Computed values

| crystal | system | functional | remark | decadic logarithm of the rate coefficient in s⁻¹ for reaction out of the adsorbed state at 250 °C |
|---|---|---|---|---|
| a-SiO₂ (4.1 OH/nm²) | reaction [C2H3O2]* + AlMe2(OiPr) → Me* + [C2H3O2]AlMe(OiPr) (AlMe2(OiPr) = isopropoxodimethylaluminium) at a full inhibitor layer of acetic acid (bound by AcOH + OH* → C2H3O2* + H2O; 3.4 per nm²), 1.45 nm² slab cell, gas phase at 10 Pa | transition-state theory on rev-vdW-DF2//r²SCAN+rVV10 | not checked against measurements; an unconfirmed saddle; one patch of a glass that a learned potential made; the slab has a lower form; with estimated vibrations | -3.1 |